First-principles data

Calculations on a Zn interstitial (Zn_i) in orthorhombic Rb2ZnH4 [Pnma] (chemical potentials set by the host's decomposition products) with r2SCAN with HSE06 band edges yield an E_f(q = +2, E_F = E_VBM) of -2.02 eV, an E_f(q = +1, E_F = E_VBM) of 0.34 eV, an E_f(q = 0, E_F = E_VBM) of 2.72 eV, an E_f(q = -1, E_F = E_VBM) of 7.38 eV and an E_f(q = -2, E_F = E_VBM) of 13.13 eV. Calculations on a Mg-for-Al substitution (Mg_Al) in tetragonal Ga2AlSb3 [I-4m2] (at the chemical potential limit most favorable to the defect) with r2SCAN+rVV10 with HSE06 band edges yield an E_f(q = 0, E_F = E_VBM) of 0.89 eV and an E_f(q = -1, E_F = E_VBM) of 0.90 eV. Calculations on a K-site vacancy (V_K) in orthorhombic K3Na2SnP3 [Cmce] (Wyckoff site 16g, x = 0.17, y = 0.23, z = 0.82, growth conditions minimizing the defect's E_form) with r2SCAN+rVV10 with HSE06 band edges (remark: further charges may be stable) yield an E_f(q = 0, E_F = E_VBM) of 1.29 eV and an E_f(q = -1, E_F = E_VBM) of 1.78 eV. With r2SCAN+rVV10 with HSE06 band edges, we obtain for a Te antisite on the P site (Te_P) in tetragonal CuIn3P2Te2 [P-4m2] (at the chemical potential limit most favorable to the defect) an E_f(q = +1, E_F = E_VBM) of 0.04 eV and an E_f(q = 0, E_F = E_VBM) of 0.84 eV. With r2SCAN with HSE06 band edges, we obtain for H in an interstitial position (H_i) in orthorhombic ordered Cd0.5Zn0.5S [Pmc2_1] (at the chemical potential limit most favorable to the defect) an E_f(q = +1, E_F = E_VBM) of 0.22 eV and an E_f(q = -1, E_F = E_VBM) of 4.22 eV. With r2SCAN with HSE06 band edges, we obtain for a Cu antisite on the Ca site (Cu_Ca) in hexagonal CaCuAs [P6_3/mmc] (at the chemical potential limit most favorable to the defect) an E_f(q = 0, E_F = E_VBM) of 0.67 eV and an E_f(q = -1, E_F = E_VBM) of 0.68 eV. Calculations on a Tm-for-In substitution (Tm_In) in orthorhombic BaIn2Se4 [Fddd] (lattice site 32h, frac. coords 0.09 0.3 0.25, in the growth limit where the defect forms most readily) with r2SCAN+rVV10 with HSE06 band edges yield an E_f(q = 0, E_F = E_VBM) of 0.94 eV, an E_f(q = -1, E_F = E_VBM) of 3.95 eV and an E_f(q = -2, E_F = E_VBM) of 6.11 eV. Calculations on a C-for-O substitution (C_O) in rhombohedral Bi6WO12 [R-3] (18f site at (0.04, 0.17, 0.88), most favorable growth conditions for the defect) with r2SCAN+rVV10 with HSE06 band edges (remark: further charges may be stable) yield an E_f(q = -2, E_F = E_VBM) of 8.89 eV. Calculations on a Cl-for-O substitution (Cl_O) in monoclinic tantalum pentoxide [Cm] (at (0.59, 0, 0.37) on Wyckoff site 2a, growth optimized to form this defect) with r2SCAN with HSE06 band edges (remark: further charges may be stable) yield an E_f(q = +1, E_F = E_VBM) of -1.85 eV and an E_f(q = 0, E_F = E_VBM) of 2.18 eV. Calculations on a S-site vacancy (V_S) in monoclinic Zn3SeS2 [Cc] (at (0.39, 0.25, 0.63) on Wyckoff site 4a, growth optimized to form this defect) with r2SCAN with HSE06 band edges (remark: further charges may be stable) yield an E_f(q = +2, E_F = E_VBM) of -0.82 eV, an E_f(q = +1, E_F = E_VBM) of 1.10 eV, an E_f(q = 0, E_F = E_VBM) of 2.23 eV, an E_f(q = -1, E_F = E_VBM) of 4.75 eV, an E_f(q = -2, E_F = E_VBM) of 7.27 eV and an E_f(q = -3, E_F = E_VBM) of 11.23 eV. Calculations on interstitial H in Cs2GeCl6 [Fm-3m] (in the growth that favours it most) with r2SCAN+rVV10 with HSE06 band edges yield an E_f(q = +1, E_F = E_VBM) of -1.16 eV, an E_f(q = 0, E_F = E_VBM) of 1.49 eV and an E_f(q = -1, E_F = E_VBM) of 4.60 eV. Calculations on a N-for-O substitution (N_O) in trigonal BaCa2MgSi2O8 [P-3] (Wyckoff site 6g, x = 0.12, y = 0.35, z = 0.68, growth conditions minimizing the defect's E_form) with r2SCAN with HSE06 band edges yield an E_f(q = +1, E_F = E_VBM) of 0.94 eV, an E_f(q = 0, E_F = E_VBM) of 2.29 eV and an E_f(q = -1, E_F = E_VBM) of 4.88 eV. Calculations on a Te antisite on the Zn site (Te_Zn) in defect chalcopyrite zinc aluminum telluride (at the chemical potential limit most favorable to the defect) with r2SCAN+rVV10 with HSE06 band edges yield an E_f(q = +2, E_F = E_VBM) of 0.56 eV, an E_f(q = +1, E_F = E_VBM) of 0.75 eV, an E_f(q = 0, E_F = E_VBM) of 1.40 eV, an E_f(q = -1, E_F = E_VBM) of 2.90 eV and an E_f(q = -2, E_F = E_VBM) of 4.44 eV. With r2SCAN with HSE06 band edges, we obtain for a C-for-O substitution (C_O) in low-temperature monoclinic barium bismuthate [P2_1/c] (4e site at (0.21, 0.73, 0.46), most favorable growth conditions for the defect) (remark: further charges may be stable) an E_f(q = 0, E_F = E_VBM) of 7.21 eV and an E_f(q = -2, E_F = E_VBM) of 8.95 eV. Calculations on F on O's site in NaPO3NH3 [P63] (in equilibrium with the phases into which the crystal would decompose) with r2SCAN with HSE06 band edges yield an E_f(q = +1, E_F = E_VBM) of -2.54 eV, an E_f(q = 0, E_F = E_VBM) of 2.44 eV and an E_f(q = -1, E_F = E_VBM) of 6.71 eV. Calculations on a Sc-for-Ga substitution (Sc_Ga) in rhombohedral indium gallium zinc oxide [R3m] (at the chemical potential limit most favorable to the defect) with r2SCAN with HSE06 band edges yield an E_f(q = 0, E_F = E_VBM) of 0.42 eV.